{"compound": "ordered Ta1.5Nb0.5O5", "space_group": "Pm", "system": "neutral vacant O site (site 2 of 10), 28-atom cell, from the pure elements", "method": "PBE", "ΔE_f [eV]": 5.51}
{"compound": "Bi2Sb2SeTe5", "system": "sheet", "method": "r²SCAN+rVV10", "ionization potential [eV]": 5.28}
{"compound": "TiSiO4 (titanium orthosilicate)", "space_group": "P2/c", "system": "(001) face, 6.7 Å film", "method": "rigid-ion Morse (force field)", "surface energy [J/m²]": 1.38}
{"compound": "CuPt-ordered In0.5Al0.5P", "space_group": "R3m", "system": "Sn-for-In substitution, 1 in 7", "method": "PBEsol", "substitution energy E_sub [eV]": 1.09}
{"compound": "alpha-tin selenide", "space_group": "Pnma", "system": "isolated sheet, 1 layer", "method": "rev-vdW-DF2", "remark": "doubtful", "conduction-band effective mass [m0]": 0.12}
{"compound": "GeSb2Se2Te2", "space_group": "R3m", "system": "isolated sheet, 1 layer", "method": "rev-vdW-DF2", "remark": "doubtful", "ionization potential [eV]": 5.95}
{"compound": "SnPbGe2S4", "space_group": "Pm", "method": "HSE06@PBE", "theoretical E_gap [eV]": 1.61}
{"compound": "η2-AlCu(100) slab", "space_group": "C2/m", "system": "13.9 Å film", "method": "r2SCAN", "work function Φ [eV]": 3.99}
{"compound": "CdHgZnS3", "space_group": "P3m1", "method": "PBEsol", "orientationally averaged effective hole mass (harmonic average) [m0]": 0.185, "G_Hill [GPa]": 19.91, "Young's modulus E in the Hill approximation [GPa]": 54.17, "stiffness matrix element C11 [GPa]": 92.35, "stiffness matrix element C12 [GPa]": 47.54}
{"compound": "cubic SrTiO3", "space_group": "Pm-3m", "measured": "band gap = 3.2 eV (bulk)", "method": "AM05+U", "theoretical E_gap [eV]": 2.15}
{"compound": "ordered Mg0.5Zn0.5Se", "space_group": "P63mc", "system": "Cu-for-Mg substitution, under +1.2% of biaxial strain in the (0001) plane (on the ordered crystal's own axes), 1 in 8", "method": "PBE", "lattice parameter along the a axis [Å]": 4.197, "c [Å]": 13.37, "mean dopant–neighbour distance over the 4 closest atoms [Å]": 2.463, "volumetric strain based on volume per atom [%]": -0.597}
{"compound": "eta-AuSn4(001) slab", "space_group": "Ccce", "system": "13.0 Å film", "method": "PBEsol", "surface energy [J/m²]": 0.62}
{"compound": "Be3Mg", "space_group": "P-6m2", "method": "PET-OMAD-S (machine-learned potential)", "atomic volume [A^3/atom]": 11.5}
{"compound": "pyrite-type osmium disulfide(001) slab", "system": "5.7 Å film", "method": "PBE", "ionization potential [eV]": 4.92}
{"compound": "BaSr3Mn4O12", "space_group": "P-6m2", "method": "SevenNet-l3i5 (machine-learned potential)", "remark": "not the ground state", "atomic volume [A^3/atom]": 12.6}
{"compound": "MoGeSi(110) slab", "space_group": "I4mm", "system": "11.6 Å film", "method": "PBE", "mean nearest-neighbour distance [Å]": 2.582, "extent of the slab's atomic coordinates along the surface normal [Å]": 9.501, "minimum nearest-neighbour distance [Å]": 2.510}